Calculated properties

When an F atom (in F3S, which has no bond to the surface; bonded to S; F-S 1.57 Å; one of 2 alike) of reacted SF6 (split into F3S (with no bond to the surface), F (on In), F (on As) and F (on Ga)) on In0.5Ga0.5As(110) (clean surface) (surface coverage 0.69 nm⁻²) is calculated with r2SCAN ΔSCF on r2SCAN+rVV10 geometries (remark: not checked against measurements; the alloy is an ordered stand-in; other products may be lower), the initial-state component of the F 1s binding energy shift with respect to F bound to S in gaseous SF6 is 0.61 eV.
We ran r2SCAN ΔSCF on r2SCAN+rVV10 geometries on an F atom (bonded to La of the surface; accepting 2 H bonds from O) of reacted ClF3 (split into ClF2 (on La) and F (on La)) on hydroxylated hexagonal La2O3(0001), with 10.0 OH per nm² (coverage 0.83 per nm²) (remark: not checked against measurements; one of several forms of this termination; the surface is metastable, as it has a lower form; other products may be lower) and found that its F 1s initial-state CLS relative to the F bonded to Cl in the free ClF3 molecule, mean of 3 such atoms is -4.15 eV.